{"compound": "initially bare amorphous HfO2, then modified (O replaced by 2 F: 2.5 per nm²)", "system": "recoil ejection of HfF from the surface, kick along the outward normal to the group HfF as a whole with ligands that it shared with its neighbours, which has 3 Hf-O, 3 Hf-F and 1 F-Hf bonds to the surface and whose Hf lies 2.83 Å below the highest atom, 1.19 nm² cell at 0 K, one trajectory after a recoil of 17.96 eV, the departing fragment being the kicked atoms with any ligands that hung on them, less any that have broken away", "method": "r²SCAN molecular dynamics", "remark": "may be off, as the trajectory didn't conserve energy well; a learned potential made the glass", "μ of the departing fragment within its integration spheres at 151.44 fs [Bohr magnetons]": 0.00, "μ of the departing fragment within its integration spheres at 198.04 fs [Bohr magnetons]": 0.00, "μ of the departing fragment within its integration spheres at 262.64 fs [Bohr magnetons]": 0.00, "μ of the departing fragment within its integration spheres at 310.01 fs [Bohr magnetons]": 0.00, "μ of the departing fragment within its integration spheres at 361.48 fs [Bohr magnetons]": 0.00}